Computed values

r2SCAN+D3(BJ) gives Na4SeS (space group Pmmn) (2 + 2 superlattice) an electron effective mass of 0.28 electron masses.
GLLB-SC gives Be2PN3 (space group Cmc2_1) an electron effective mass of 0.58 electron masses.
DFT-LDA gives NaVCl6 (space group R-3) (remark: doubtful: it relaxed to a cell whose proportions differ from the given one's by over 8%) an electron effective mass of 1.46 electron masses.
TASK predicts that KAgO (space group P4/nmm) has an electron effective mass of 0.53 electron masses.
DFT-LDA gives Cs2SrCaCl6 (space group Fm-3m) an electron effective mass of 0.38 electron masses.
rev-vdW-DF2 predicts that Lu2S2Se (space group Immm) has an electron effective mass of 0.36 electron masses.
r²SCAN predicts that B3P2N (space group P3m1) has an electron effective mass of 0.50 electron masses.
HSE predicts that BeZn3S4 (space group P-43m) has an electron effective mass of 0.24 electron masses.
r2SCAN+rVV10 gives HgSiPH (space group P3m1) an electron effective mass of 0.22 electron masses.
MGGAC predicts that Au3Al2RhS6 (space group C2/m) has an electron effective mass of 0.44 electron masses.
GGA-PBEsol gives Cd4Pb2SSe5 (space group P3m1) an electron effective mass of 0.19 electron masses.
r2SCAN+D3(BJ)-ATM gives Cd2Si2P3As (space group C2) an electron effective mass of 0.34 electron masses.
GGA-PBEsol predicts that RbSe3Br (space group R3m) has an electron effective mass of 1.37 electron masses.
GGA-PBEsol predicts that Ca4Ga6O13 (space group I-43m) has an electron effective mass of 0.42 electron masses.
r²SCAN predicts that In2Ga2AlN5 (space group R3m) has an electron effective mass of 0.12 electron masses.
GGA-PBEsol gives CaGa2O4 (space group Fd-3m) an electron effective mass of 0.30 electron masses.
r²SCAN predicts that PbZn3O4 (space group P-4m2) has an electron effective mass of 0.23 electron masses.
PBEsol+D3(BJ) gives CsNaSeF6 (space group P312) (remark: doubtful) an electron effective mass of 1.74 electron masses.
r²SCAN predicts that Ga3Al2P3Sb2 (space group Imm2) has an electron effective mass of 0.34 electron masses.
HSE predicts that LiGePSe (space group R3m) has an electron effective mass of 0.12 electron masses.
DFT-LDA predicts that Rb3YCl6 (space group R-3) has an electron effective mass of 0.57 electron masses.
r²SCAN gives Mg3BN3 (space group P63/m) an electron effective mass of 0.33 electron masses.
GGA-PBEsol gives HfTi2SiO8 (space group Cmm2) an electron effective mass of 1.26 electron masses.
r2SCAN+D3(BJ) predicts that In3GaTe2SeS (space group Cm) has an electron effective mass of 0.17 electron masses.
GGA-PBEsol gives MgHg2Zn2Se5 (space group Imm2) (remark: doubtful: the gap is so narrow that the bands may be inverted) an electron effective mass of 0.04 electron masses.
r²SCAN predicts that CuScTe2 (space group R3m) has an electron effective mass of 1.84 electron masses.
PBEsol+D3 gives Ga2GeSe (space group I-42d) an electron effective mass of 0.03 electron masses.
MGGAC predicts that Be2SnZn2Se5 (space group Imm2) has an electron effective mass of 0.52 electron masses.
r²SCAN gives K3Lu3SeS5 (space group P31m) an electron effective mass of 0.58 electron masses.
DFT-LDA predicts that NbCoSi (space group F-43m) has an electron effective mass of 0.20 electron masses.
N12 predicts that ScYTa2O8 (space group P2) (remark: doubtful) has an electron effective mass of 2.67 electron masses.
r²SCAN predicts that Cu4Si2S4TeSe (space group Cm) has an electron effective mass of 0.31 electron masses.